We ran r2SCAN+rVV10 on S3SeSn4 [Pm, No. 6] and found that its B_0 is 32 GPa.
When Ag3Mg4Tl [P4/mmm, No. 123] is calculated with r2SCAN meta-GGA, the B_0 is 57 GPa.
We ran r2SCAN meta-GGA on Ag8MnGa7O16 [C2/m] and found that its B_0 is 158 GPa.
We ran r2SCAN meta-GGA on Ba2Zr3RuF20 [P1] and found that its B_0 is 37 GPa.
We ran r2SCAN+rVV10 on ThNiSn [F-43m] and found that its B_0 is 109 GPa.
We ran DFT (PBEsol) on AlC2Zr4 [Cmcm, No. 63] and found that its B_0 is 154 GPa.
When LaMgSn2 [I-42m, No. 121] is calculated with r2SCAN meta-GGA, the B_0 is 57 GPa.
When L12 CoPt3 is calculated with r2SCAN meta-GGA, the B_0 is 244 GPa.